formula & symmetry & case & theory & remark & result \\
\hline
CsRbBr$_2$F$_2$ & I4mm & - & r2SCAN+D3(BJ) & - & formation enthalpy -2.08 eV per atom \\
CaZnGa3 & I4mm & - & r2SCAN+SOC & - & density of electronic states g(E) within roughly 0.2 eV on either side of the Fermi level 0.197 states/eV per atom \\
KH$_2$N & P2$_1$2$_1$2 & Rb-on-K substitution, 1 out of 16 & HSE06 & - & a 4.619 Å; unit-cell edge length b 5.513 Å; length of lattice vector c 4.314 Å; average of the 12 shortest interatomic distances from the doping site 3.018 Å; volume change per atom 0.799 % \\
Sr2CuSi & R3m & neutral H interstitial, 28-atom cell, from the pure elements & r2SCAN & - & ΔE$_f$ -0.49 eV \\
Y3Se2 & P-3m1 & Te substituting for Se, 1 in 14 & PBEsol & - & substitutional energy 1.19 eV \\
TaNbC$_2$ & R-3m & neutral vacant C site (next to 6 Nb), periodic cell with 32 atoms & r2SCAN & - & average nearest-neighbor outward relaxation at the defect site 0.069 Å; maximum host-atom displacement Δr$_{max}$ 0.070 Å \\
La$_2$YNi$_2$B$_2$N$_3$ & I4/mmm & C-on-N substitution (next to 1 B), 1 out of 15 & HSE06 & - & density of electronic states g(E) within roughly 0.4 eV on either side of the Fermi level 0.264 states/eV per atom \\
Ti$_2$Ni$_3$Si$_4$ & Cmce & (110) surface, 9.4 Å thin film & WC & doubtful: it includes the strain energy of another functional's geometry & surface energy γ 2.18 J/m2 \\
TiCu2Al & Fm-3m & Zn substituting for Al, 1 in 8 & r2SCAN+SOC & - & density of electronic states g(E) within roughly 0.4 eV on either side of the Fermi level 0.398 states/eV per atom \\
Cr$_8$B$_3$C & C2 & - & MVS & - & density of electronic states g(E) within roughly 0.4 eV on either side of the Fermi level 0.783 states/eV per atom \\
NaGdSe$_2$ & R-3m & (11-20) surface, 4.1 Å thin film & PBEsol & - & valence band maximum below the vacuum level 5.37 eV \\
orthorhombic cobalt diselenide & Pnnm & (010) surface, 11.4 Å thin film & r2SCAN & - & surface energy γ 0.36 J/m2 \\